Q: What does r2SCAN meta-GGA give for a Sr atom occupying a Cs lattice site (Sr_Cs) in cesium zinc phosphide (CsZn₄P₃) [P4/mmm] (1/4 substitution)?
A: The lattice constant a is 4.096 Å, the lattice constant c is 9.836 Å, the mean distance from the doped site to its 20 nearest neighbours is 3.854 Å and the change in volume per atom is -3.785 %.

Task: estimate the DFT (PBEsol) result for Heusler NbCo₂Al [Fm-3m].
Answer: lattice constant a 5.890 Å
In the lab, NbCo2Al (Fm-3m) shows a = 5.946 Å (L2_1 (Heusler)).